Computed values

| Formula | Space group | Method | Electrons per atom (filled shells, Rb 4p) | Band centre from the valence band top (filled shells, Rb 4p) [eV] | Electrons per atom (filled shells, Hg 5d) | Band centre from the valence band top (filled shells, Hg 5d) [eV] | Electrons per atom (filled shells, Br 4p) | Band centre from the valence band top (filled shells, Br 4p) [eV] |
|---|---|---|---|---|---|---|---|---|
| Br4HgLiRb | P21/m | r²SCAN+rVV10 | 6.0 | -9.40 | 10 | -5.63 | 5.6 | -1.32 |